{"compound": "amorphous SiO2 with 4.1 OH/nm²", "system": "reaction O-H* + HfCp(OMe)3 → O-Hf(C5H5)(OMe)2* + MeOH (HfCp(OMe)3 = (cyclopentadienyl)trimethoxohafnium) at a full inhibitor layer of (dimethylamino)trimethylsilane (bound by SiMe3(NMe2) + H* → SiC3H9* + C2H7N; 2.8 per nm²), less one molecule per cell,, 1.45 nm² cell, gas at 10 Pa", "method": "transition-state theory on rev-vdW-DF2//r2SCAN+rVV10", "remark": "not checked against measurements; one patch of a glass that a learned potential made; the slab has a lower form; with estimated vibrations", "Arrhenius activation energy for reaction from the adsorbed state (250 °C) [eV]": 0.10, "log10[k(250 °C)/s⁻¹] for the adsorbed precursor state reacting": 8.4, "log10(k_rev/s⁻¹) at 250 °C": 8.4, "Arrhenius activation energy for product desorption into the gas phase at 250 °C [eV]": 0.43, "log10 k_des (k_des in s⁻¹) for the gaseous product at 250 °C": 12.8, "log10 of the reactive uptake coefficient at 250 °C": -5.3}
{"compound": "Sn in place of one Ir atom 4.6 Å below the stepped Ir(211) surface", "method": "rev-vdW-DF2", "remark": "this method missed its lab check on pure metals", "impurity formation energy E_form for Sn in place of Ir, relative to the elemental solids α-Sn and Ir [eV]": 0.83}
{"compound": "SiGe", "space_group": "F-43m", "system": "recoiling Si atom, bonded to 4 Ge, 144-atom cell at 0 K, kicked about 3° off [-1-1-1], 68° from pointing at a bonded neighbour, on a line that passes 2.1 Å from the Ge atom 4.1 Å ahead, one trajectory after a recoil of 9.95 eV", "method": "HSE06 on r2SCAN geometries", "remark": "not checked against measurements", "stored energy E_stored of the displacement damage after structural relaxation [eV]": 7.22}
{"compound": "a single Ru adatom on Mg(0001)", "method": "transition-state theory on RPBE with r2SCAN+rVV10's prefactor", "remark": "the same calculation in r2SCAN+rVV10 missed its lab check on barriers; the adatom is metastable, as it's lower once it enters or rearranges the surface; functionals disagree on its spin", "hopping rate per path in the easiest direction at 25 °C [s⁻¹]": 1.4e+10, "hopping rate per path in the easiest direction at 100 °C [s⁻¹]": 4e+10}
{"compound": "a-InGaZnO (In:Ga:Zn = 3:1:2)", "system": "metal atom (of those within 4 Å) whose 1s level changes most at interstitial H (charge +1)", "method": "HSE06 ΔSCF on r2SCAN geometries", "remark": "not checked against measurements; a learned potential made the glass; some sites aren't minima in HSE06; some sites include a lasting rearrangement of the glass", "site-to-site variation (1σ) in the Ga 2p core-level shift across the 6 sites where the atom in question is Ga [eV]": 0.39, "site-to-site variation (1σ) in the In 3d core-level shift across the 10 sites where the atom in question is In [eV]": 0.22}
{"compound": "Al(N(CH3)2)(CH3) adsorbed on Mo(321)", "method": "rev-vdW-DF2", "remark": "this method missed its lab check", "energy of formation from Al(s), CH4(g), NH3(g) and H2(g) [eV]": -0.43}
{"compound": "the reaction 2 NH2* → NH3* + NH* on Hf/N-terminated HfN(100)", "method": "RPBE//rev-vdW-DF2", "remark": "not checked against measurements; the program warned about an electronic state", "ΔE_r (each adsorbed species calculated separately) [eV]": 0.80}
{"compound": "formation of SiI3* and iPr-AMD* from SiI3N(C(CH3)(NCH(CH3)2))(CH(CH3)2)* on δ-Ni2Si(100) terminated by nickel (unit cell edges b < a < c)", "system": "iPr-amd: N,N'-diisopropylacetamidinate", "method": "harmonic transition-state theory on optB88-vdW//rev-vdW-DF2", "remark": "the same calculation in rev-vdW-DF2 missed its lab check on barriers; the path may rise further; only an estimate, as no saddle converged; further bonds break past the saddle", "log10 of the site-normalized backward rate constant in s⁻¹ at unit coverages, 300 °C": -5.3, "log10 γ at 300 °C, γ = reaction probability per gas-surface collision": 0.0}